Task: estimate the r²SCAN on HSE06 geometries result for C on Al's site next to Zn on Al's site in α-Al2O3 (R-3c) (charge -1, spin 1/2, about C1 symmetry, nucleus: Al with 6 O at 1.75 to 2.06 Å, 3.1 Å from the atom with the most spin) (remark: the isotropic part lacks core polarization).
Answer: isotropic component of the aluminum-27 hyperfine interaction 24.2 MHz and ²⁷Al dipolar hyperfine coupling b (A∥ = a_iso + 2b) 1.95 MHz

Q: What does r²SCAN on HSE06 geometries give for Mn_{Al} in aluminium nitride (AlN) (charge +1, spin 3/2, about Cs symmetry, nucleus: Al with 4 N at 1.87 to 1.94 Å, 3.13 Å from the atom with the most spin) (remark: the isotropic part lacks core polarization)?
A: The isotropic component of the aluminum-27 hyperfine interaction is 4.77 MHz and the ²⁷Al dipolar hyperfine coupling b (A∥ = a_iso + 2b) is 0.83 MHz.